Task: estimate the HSE06 result for triclinic ordered CaSb1.5As0.5P (space group No. 1) (remark: doubtful: the result may have an error that comes from the set-up or the analysis).
Answer: mean first-shell distance at the Ca site 3.487 angstrom

Task: estimate the PBEsol result for tetragonal W5Si3 (under 12 GPa).
Answer: volume 13.6 Å^3/atom

Q: What does PBEsol give for tetragonal Mo2Co5NiAl4 (space group No. 139)?
A: The volume is 11.7 Å^3/atom.

Q: What does optPBE-vdW give for trigonal Hf2TiS2Se4 (space group No. 164)?
A: The formation energy from the elements is -1.37 eV per atom.

Task: estimate the PET-OMat-S (machine-learned potential) result for Mg3Y4Ga (space group P4/mmm) (+1.5% biaxial strain in the (001) plane).
Answer: volume 26.5 Å^3/atom

Q: What does PBEsol+DMFT give for tetragonal CoCu3Ni4 (space group No. 123)?
A: The maximum long-time d-shell magnetic moment in the paramagnetic phase is 1.125 μ_B, the largest instantaneous d-shell magnetic moment is 1.694 μ_B and the effective mass enhancement is 2.389.

Q: What does r2SCAN+rVV10 give for trigonal Mo2CrTiN4 (space group No. 164)?
A: The density of electronic states g(E) within roughly 0.2 eV on either side of the Fermi level is 0.426 states/eV per atom.

Q: What does HSE06 give for tetragonal RbKTiCl6 (space group No. 82)?
A: The calculated energy band gap is 3.57 eV.